DFT results

Formula  Symmetry  Method  Remark  Result
MgH2 (110) covered by cubic ZnS (110), lattice match 2  -  r²SCAN+rVV10  -  interfacial work of separation 1.03 J/m2; shortest interatomic distance across the interface 1.59 Å; dipole-induced potential shift at the interface 0.925 eV
bilayer V2O5  -  r²SCAN+rVV10  this method failed a lab check: normal stiffness  normal stiffness per unit area 131 GPa/nm
InAs/AlAs0.375Sb0.625 on In0.75Al0.25As(001)  -  HSE06 + SOC  -  valence band discontinuity ΔE_v (positive if higher in the first layer) 0.0273 eV; computed band gap of the first layer 0.316 eV
SrSnO3 (010) covered by VTc (100)  -  r²SCAN+rVV10  this method failed a lab check: work of separation  interfacial work of separation 3.61 J/m2
Sr2Sn (001) covered by LiBr (100)  -  r²SCAN+rVV10  -  interfacial work of separation 0.441 J/m2; shortest interatomic distance across the interface 2.67 Å; dipole-induced potential shift at the interface -0.391 eV
NaRhO2 (10-14) covered by Sr (0001)  -  r²SCAN+rVV10  -  shortest interatomic distance across the interface 2.33 Å; dipole-induced potential shift at the interface -1.11 eV
trigonal SiO2 (10-10)/rhombohedral Al2O3 (01-12) stack  -  r²SCAN+rVV10 with HSE06 band edges  -  valence band discontinuity ΔE_v (positive if higher in the film) -0.281 eV; conduction band discontinuity ΔE_c (positive if higher in the film) -0.613 eV
AlN (10-10) covered by V2B3 (010)  -  r²SCAN+rVV10  -  shortest interatomic distance across the interface 2.03 Å; dipole-induced potential shift at the interface 0.111 eV
Ga0.5625In0.4375P/ZnSe, strained to GaAs (110)  -  HSE06 + SOC  -  valence band discontinuity ΔE_v (positive if higher in the first layer) 0.466 eV; computed band gap of the first layer 1.94 eV; computed band gap of the second layer 2.32 eV
CaCl2 (010) covered by LiF (100)  -  r²SCAN+rVV10  -  interfacial work of separation 0.175 J/m2; shortest interatomic distance across the interface 2.36 Å; dipole-induced potential shift at the interface -1.99 eV
NiSb2 (110)/ZnSb2O6 (101) stack, lattice match 2  -  r²SCAN+rVV10 with HSE06 band edges  this method failed a lab check: a barrier's change between two metals on one substrate  barrier height Φ_Bn -0.0435 eV; barrier height Φ_Bp 2.86 eV
RuAl (100) covered by VB (010), lattice match 2  -  r²SCAN+rVV10  -  interfacial work of separation 5.96 J/m2; shortest interatomic distance across the interface 2.19 Å
GaAs0.125Sb0.875/AlAs on In0.4375Ga0.5625As(001)  -  HSE06 + SOC  -  conduction band discontinuity ΔE_c (positive if higher in the second layer) -0.258 eV; valence band discontinuity ΔE_v (positive if higher in the first layer) 1.29 eV; computed band gap of the first layer 0.678 eV; computed band gap of the second layer 1.71 eV
PbF4 (001) covered by RbMnF3 (100)  -  r²SCAN+rVV10  -  interfacial work of separation 1.23 J/m2; shortest interatomic distance across the interface 1.83 Å; dipole-induced potential shift at the interface -4.11 eV
Nb3MoB8  P6/mmm  r2SCAN  the crystal is unstable  −ΔE for reaction with Mg(s) 1.52 eV per Mg atom
RbErS2 (10-14) covered by BaF2 (110)  -  r²SCAN+rVV10  -  interfacial work of separation 0.703 J/m2; shortest interatomic distance across the interface 2.31 Å; dipole-induced potential shift at the interface -2.14 eV